Computed values

bare GaAs(110), surface Ga atom (bonded to 3 As, and to N of the adsorbate; 0.1 Å below the adsorbate-free surface's top heavy atom; one of 2 alike) beside the adsorbed product of the step Ti(NMe2)4 → Ti(NMe2)3* + NMe2*, coverage 0.74 per nm² | HSE06 ΔSCF on r²SCAN+rVV10 geometries (remark: its lab check passed, but had no case like this; its calibration, in a metal, may not carry over; the product may have lower forms) | core-level Ga 2p3/2 binding energy (from the vacuum level of the adsorbate-free surface, calibrated to one measured line) 1121.63 eV
α-Al2O3 (0001) (hydroxylated, bridging OH: 15.3 nm⁻²), Ga atom (in C2H5Ga; bonded to C, and to 3 O of the surface) of the adsorbed product of the step O-H* + O-GaEt2* → (O)2GaEt* + C2H6 (earlier: GaEt3 binds at O-H and loses Et as C2H6), coverage 0.73 × 10¹⁴ cm⁻² | HSE06 ΔSCF on r²SCAN+rVV10 geometries (remark: its lab check passed, but had no case like this; its calibration, in a metal, may not carry over; the product may have lower forms) | core-level Ga 2p3/2 binding energy (from the vacuum level of the adsorbate-free surface, calibrated to one measured line) 1121.03 eV
clean (10-10) surface of GaN, surface Ga atom (bonded to 3 N, and to O of the adsorbate; level with the adsorbate-free surface's top heavy atom; Ga-N 1.91 to 1.94 Å, Ga-adsorbate O 2.08 Å) beside intact adsorbed CO2, coverage 1.01 × 10¹⁴ cm⁻² | r²SCAN ΔSCF on r²SCAN+rVV10 geometries (remark: its lab check passed, but had no case like this; its calibration, in a metal, may not carry over) | core-level Ga 2p3/2 binding energy (from the vacuum level of the adsorbate-free surface, calibrated to one measured line) 1122.65 eV
clean (010) surface of β-Ga2O3, surface Ga atom (bonded to 3 O, and to O of the adsorbate; 0.1 Å below the adsorbate-free surface's top heavy atom) beside intact adsorbed acetylacetone (enol), coverage 0.73 × 10¹⁴ cm⁻² | PBEsol ΔSCF on r²SCAN+rVV10 geometries (remark: its lab check passed, but had no case like this; the surface is metastable, as it has a lower form; its calibration, in a metal, may not carry over; at best metastable, as a reacted form is lower; a bond of the surface opens) | core-level Ga 2p3/2 binding energy (from the vacuum level of the adsorbate-free surface, calibrated to one measured line) 1122.71 eV
β-Si3N4(0001) (6.0 OH/nm², 6.0 NH/nm²), Ga atom (bonded to 3 C, and to O of the surface) of intact adsorbed GaEt3, coverage 0.67 × 10¹⁴ cm⁻² | r²SCAN ΔSCF on r²SCAN+rVV10 geometries (remark: its lab check passed, but had no case like this; the surface is metastable, as it has a lower form; its calibration, in a metal, may not carry over) | core-level Ga 2p3/2 binding energy (from the vacuum level of the adsorbate-free surface, calibrated to one measured line) 1121.54 eV